A sheet of As3Se4 [R-3m] (2 layers) was studied in r2SCAN+rVV10 (remark: doubtful), where its cleavage energy equals 0.33 J/m2.
Within r2SCAN+rVV10, a 2D sheet of WMoS₂Se₂ [No. 26] (1L) is found to have a cleavage energy of 0.35 J/m2.
A 2D sheet of TiS₂ [No. 186] (number of layers: 5) was studied in HSE06+D3, where its cleavage energy equals 0.29 J/m2.
A sheet of V2MnBr6 [C2/m] (2 layers) was studied in r2SCAN+rVV10 (remark: not the ground state), where its cleavage energy equals 0.23 J/m2.
Within r2SCAN+D3(BJ), a sheet of H3OBr [R3m] (3 layers) is found to have a cleavage energy of 0.24 J/m2.
Within vdW-DF-C09, a 2D sheet of CaOCl [No. 12] (number of layers: 3) is found to have a cleavage energy of 0.35 J/m2.
A 2D sheet of TaMoSe₄ [No. 51] (number of layers: 4) was studied in r2SCAN+D3(BJ), where its cleavage energy equals 0.48 J/m2.
A 2D sheet of TaMoTe₄ [No. 31] (1L) was studied in rVV10, where its cleavage energy equals 0.50 J/m2.
Within rev-vdW-DF2, a sheet of Sn2S2SeTe [Pm] (2 layers) is found to have a cleavage energy of 0.31 J/m2.
A 2D sheet of AsS₂ [No. 5] (1L) was studied in r2SCAN+D3(BJ), where its cleavage energy equals 0.29 J/m2.
A sheet of VTaCSe2 [P3m1] (2 layers) was studied in rVV10, where its cleavage energy equals 0.52 J/m2.
Within r2SCAN+rVV10, a 2D sheet of PbO [No. 62] (number of layers: 2) is found to have a cleavage energy of 0.36 J/m2.
A 2D sheet of PtS₂ [No. 186] (number of layers: 2) was studied in PET-OMat-S+D3(BJ) (machine-learned potential), where its cleavage energy equals 0.52 J/m2.
A 2D sheet of Nb₂WS₄Se₂ [No. 8] (1L) was studied in rVV10, where its cleavage energy equals 0.48 J/m2.
A 2D sheet of TiVPtSe₆ [No. 8] (1L) was studied in r2SCAN+D3(BJ), where its cleavage energy equals 0.42 J/m2.
Within rVV10, a 2D sheet of gray As (number of layers: 3) is found to have a cleavage energy of 0.61 J/m2.
A sheet of Zr4S7Se [Cm] (2 layers) was studied in HSE06+D3, where its cleavage energy equals 0.24 J/m2.
Within rev-vdW-DF2, a sheet of Pb2HgO2Cl2 [C2/m] (2 layers) is found to have a cleavage energy of 0.42 J/m2.
Within PET-OMat-S+D3(BJ) (machine-learned potential), a sheet of In2SeS [P63mc] (1 layer) is found to have a cleavage energy of 0.31 J/m2.
A 2D sheet of Mg₂SeI₂ [No. 166] (number of layers: 3) was studied in MACE-MPA-0+D3(BJ) (machine-learned potential), where its cleavage energy equals 0.24 J/m2.
A 2D sheet of In₃GaSe₄ [No. 8] (number of layers: 2) was studied in r2SCAN+D3(BJ), where its cleavage energy equals 0.27 J/m2.
A 2D sheet of HfPt₂S₆ [No. 148] (1L) was studied in rVV10, where its cleavage energy equals 0.39 J/m2.
A 2D sheet of CdClI [No. 11] (1L) was studied in HSE06+D3, where its cleavage energy equals 0.12 J/m2.
A 2D sheet of WMoSSe₃ [No. 11] (number of layers: 4) was studied in r2SCAN+D3(BJ)-ATM, where its cleavage energy equals 0.34 J/m2.
Within PET-MAD-S 1.6+D3(BJ) (machine-learned potential), a 2D sheet of PtSn₂Nb₂S₁₀ [No. 8] (1L) is found to have a cleavage energy of 0.36 J/m2.
Within r2SCAN+D3(BJ), a 2D sheet of LiInI₄O₁₂ [No. 2] (1L) is found to have a cleavage energy of 0.58 J/m2.
Within HSE06+D3, a 2D sheet of Mo₂SSe₂Te [No. 12] (1L) is found to have a cleavage energy of 0.34 J/m2.
Within r2SCAN+D3(BJ), a sheet of Hf3ZrS8 [R-3m] (1 layer) is found to have a cleavage energy of 0.30 J/m2.
Within PBEsol+D3, a 2D sheet of InBr₃ [No. 12] (1L) is found to have a cleavage energy of 0.24 J/m2.
A 2D sheet of Sb₂SSeTe [No. 12] (number of layers: 3) was studied in rVV10, where its cleavage energy equals 0.39 J/m2.
Within r2SCAN+D3(BJ), a 2D sheet of NbS₂ [No. 166] (number of layers: 2) is found to have a cleavage energy of 0.45 J/m2.
A 2D sheet of CdSbO₂F [No. 11] (number of layers: 2) was studied in SevenNet-0+D3(BJ) (machine-learned potential), where its cleavage energy equals 1.08 J/m2.